Simulation summary

| crystal | symmetry | theory | remark | excess enthalpy over a mechanical mixture of P21/m Cu$_{2}$HfS$_{3}$ and P21/m Cu$_{2}$HfSe$_{3}$ [meV/atom] |
|---|---|---|---|---|
| HfCu$_{2}$Se$_{2}$S | P2$_{1}$/m | LDA | doubtful: it includes the strain energy of another functional's geometry | -10.95 |